Computed values

Compound, Method, Remark, ΔHr(T = 298 K) [kJ mol⁻¹], ΔGr at 1 bar and 100 °C [kJ mol⁻¹], ΔGr at 1 bar and 200 °C [kJ mol⁻¹], ΔGr at 1 bar and 300 °C [kJ mol⁻¹], ΔGr at 1 bar and 400 °C [kJ mol⁻¹]
gas-phase reaction of Ti(N(CH3)2)4 with SiH4 to form Ti(N(CH3)2)3(SiH3) and HN(CH3)2, ωB97M-V//ωB97X-D3(BJ), not checked against measurements, 79.3, 68.4, 64.8, 61.1, 57.4